First-principles data

Sr2PtAl [R3m], +1.2% biaxial strain parallel to (0001) | PET-OMat-S (machine-learned potential) | energy relative to the unstrained cell 2.481 meV/atom | mean in-plane stress, positive in tension 0.929 GPa
La2Pt3Zn3 [Amm2] | r2SCAN | formation energy -0.75 eV per atom
ZrNbMo2Cr4C4 [I4mm], P = 7.5 GPa | LDA | density of states within about 0.4 eV of the Fermi level 0.626 states/eV per atom
La3RuGa2Zn3 [P-62m] | SOGGA | density of states within about 0.2 eV of the Fermi level 0.858 states/eV per atom
In2Al4PSb5 [Cm], -2.4% biaxial strain parallel to (001) | MACE-MPA-0 (machine-learned potential) | volume 29.2 Å³ per atom
Mg3Pb3Se5Te [P3m1] | PBEsol | formation energy -0.68 eV per atom
Ti4MoGa [P4/mcc] | LDA | density of states within about 0.4 eV of the Fermi level 1.280 states/eV per atom
NiAuAl4 [P3m1] | EAM (force field) (remark: doubtful: it relaxed to a cell whose proportions differ from the given one's by over 8%) | lowest optical phonon at the zone centre (negative if imaginary) 37.66 cm⁻¹
HfPdNiAl [P6_3mc] | r2SCAN | density of states within about 0.2 eV of the Fermi level 0.553 states/eV per atom | energy relative to the P-3m1 structure 13.73 meV/atom
rock-salt zinc telluride [Fm-3m] | HSE06 | formation energy -0.26 eV per atom [experiment: ZnTe (F-43m): formation enthalpy -119.3 kJ/mol (298 K)]
Zr4Ti2TaBi [Amm2] | MACE-MPA-0 (machine-learned potential) (remark: without LO-TO splitting) | highest zone-center phonon frequency 177 cm⁻¹
RuCu2Al3 [P-3m1] | SevenNet-l3i5 (machine-learned potential) | formation energy -0.44 eV per atom
Sn4Ge2Se3Te3 [P2/m], at 1 GPa | r2SCAN | lattice constant a 7.335 Å | lattice constant b 4.256 Å | lattice constant c 10.49 Å | density 6.283 g/cm³ | mean distance to the nearest neighbour 2.957 Å | shortest distance from Te to its first shell of neighbours 2.964 Å
ordered Mg0.5Cd0.5S [Cm] | r²SCAN0 | calculated band gap 4.14 eV
SrPtSn3 [I4mm] | PBEsol | formation energy -0.65 eV per atom
ZnBiP [P3m1] | MACE-MPA-0 (machine-learned potential) (remark: without LO-TO splitting) | highest zone-center phonon frequency 182 cm⁻¹